First-principles data

| Crystal | Symmetry | Case | Theory | Remark | Result |
|---|---|---|---|---|---|
| gaseous CF2CFCF2 | - | name: pentafluoroallyl radical | binary-encounter-Bethe (BEB) theory on G0W0 levels//ωB97X-D3(BJ) | this method missed its lab check | peak total electron-impact ionization cross section 10.7 Å² |
| diffusive transport of Ru in a bulk bcc Mo matrix | - | - | DFT (PBEsol) | the same calculation in r2SCAN missed its lab check | migration barrier of the pair of substitutional Ru and a vacancy on Mo sites 1.13 eV |
| initially bare TiN(100), after adsorbing 1.4 S per nm² | - | reaction S(g) → S(surface), 0.71 nm² cell | r2SCAN+rVV10 | not checked against measurements; a rebuilt layer, which a real surface needn't reach | mean reaction energy (from zero up to this coverage) -4.20 eV |
| antimonselite (diantimony triselenide) | - | substitutional S impurity at the Se site (S_Se), Wyckoff position 4c, coordinated by 3 Sb at an average distance of 2.76 Å | HSE06 hybrid DFT | - | distance from the S atom to its nearest neighbour, Se (charge +2) 2.24 Å; displacement of the S atom from the lattice site (charge +2) 0.89 Å |
| (111) CdF₂ surface | - | reaction Cd(acac)* + F* + Hacac(g) → Cd(acac)2* + HF(g) at a top Cd atom (originally bonded to 7 F), 1.50 nm² surface cell | HSE06-D3(BJ)//r2SCAN+rVV10 | not checked against measurements | reaction energy of the ligand's uptake 0.06 eV |
| cubic ScAl | Pm3̄m, #221 | Zr diffusing by the vacancy mechanism, on the Sc sublattice, in a pair with one Sc vacancy | r2SCAN meta-GGA | this method missed its lab check; the whole cell distorts, so it may depend on the cell's size | activation energy of diffusion at a fixed vacancy concentration 1.50 eV |
| Rh(111) with no preadsorbed species | - | band of the symmetric C-H stretch of CH2 bonded to C and Zn (mixed with the antisymmetric C-H stretch of CH3 bonded to C; one mode per cell) at the reacting site after the step ZnEt2 → ZnEt* + Et*, cell area 1.0 nm² | DFT (PBEsol) | not checked against measurements; the product may have lower forms | infrared intensity (per cell, field normal to the surface) 2.4 km/mol |
| Si3N4 | - | recoiling N atom, β-Si3N4 structure, on a threefold axis, bonded to 3 Si, 182-atom cell at 0 K, kicked along [-0.96 1 -0.04 0.97], 15° from pointing at a bonded neighbour, on a line that passes 0.5 Å from the Si atom 1.7 Å ahead, one trajectory after a recoil of 42.8 eV | r2SCAN molecular dynamics | - | potential energy over the perfect crystal's (at 292.66 fs) 20.05 eV; potential energy over the perfect crystal's (at 440.45 fs) 15.48 eV |